{"formula": "CuGa2AsTe2", "sg": "I-4m2", "xc": "GGA-PBEsol", "compression modulus [GPa]": 59}
{"formula": "W6Ag", "sg": "R-3", "xc": "GGA-PBEsol", "compression modulus [GPa]": 290}
{"formula": "V6Cr4MoIn", "sg": "Immm", "xc": "SevenNet-l3i5 (machine-learned potential)", "compression modulus [GPa]": 206}
{"formula": "Ca2WSeO8", "sg": "P2/c", "xc": "PET-OMat-S (machine-learned potential)", "compression modulus [GPa]": 74}
{"formula": "KMo3Te3", "sg": "P6_3/m", "xc": "GGA-PBEsol", "compression modulus [GPa]": 31}
{"formula": "Y2ScRh3", "sg": "Cmmm", "xc": "PET-OMat-S (machine-learned potential)", "compression modulus [GPa]": 114}
{"formula": "NaLa2TlS4", "sg": "P2/m", "xc": "PET-OMat-S (machine-learned potential)", "compression modulus [GPa]": 39}
{"formula": "Ge3Si3C8", "sg": "R3m", "xc": "GGA-PBEsol", "compression modulus [GPa]": 212}
{"formula": "Sr4Ag3AuBi4", "sg": "P-43m", "xc": "HSE", "compression modulus [GPa]": 42}
{"formula": "CoIn4", "sg": "Pm-3m", "xc": "PET-OMat-S (machine-learned potential)", "compression modulus [GPa]": 52}
{"formula": "Cu2ZnGeSe3Te", "sg": "Amm2", "xc": "PET-OMat-S (machine-learned potential)", "compression modulus [GPa]": 56}
{"formula": "MgAs2", "sg": "Pna2_1", "xc": "GGA-PBEsol", "compression modulus [GPa]": 45}
{"formula": "NbRhAl2", "sg": "P4/mmm", "xc": "PET-OMAD-S (machine-learned potential)", "compression modulus [GPa]": 163}
{"formula": "Sc2Ni3SnGe", "sg": "Pm", "xc": "MACE-MPA-0 (machine-learned potential)", "compression modulus [GPa]": 120}
{"formula": "Y2FeNiGe4", "sg": "Amm2", "xc": "MACE-MPA-0 (machine-learned potential)", "compression modulus [GPa]": 92}
{"formula": "MnFeGa", "sg": "I4mm", "xc": "r²SCAN", "remark": "doubtful: it relaxed to a cell whose proportions differ from the given one's by over 8%", "compression modulus [GPa]": 119}
{"formula": "Hf2ZrNi4Ge2Si2", "sg": "Imm2", "xc": "GGA-PBEsol", "compression modulus [GPa]": 180}
{"formula": "Fe2PtCoNi5", "sg": "Cm", "xc": "EAM (force field)", "compression modulus [GPa]": 178}
{"formula": "MnFe2PtNi2", "sg": "P4mm", "xc": "PET-OMat-S (machine-learned potential)", "remark": "not the ground state", "compression modulus [GPa]": 169}
{"formula": "Ba4NiPt7P12", "sg": "P-1", "xc": "PET-OMat-S (machine-learned potential)", "compression modulus [GPa]": 84}
{"formula": "Co4CN", "sg": "Fdd2", "xc": "PET-OMat-S (machine-learned potential)", "compression modulus [GPa]": 244}
{"formula": "Ga4Al2P3Sb2As", "sg": "R3", "xc": "PET-OMat-S (machine-learned potential)", "compression modulus [GPa]": 61}
{"formula": "MnGa3", "sg": "Fmmm", "xc": "HSE", "compression modulus [GPa]": 60}
{"formula": "NaAgZnSnS4", "sg": "I-4", "xc": "r²SCAN", "compression modulus [GPa]": 51}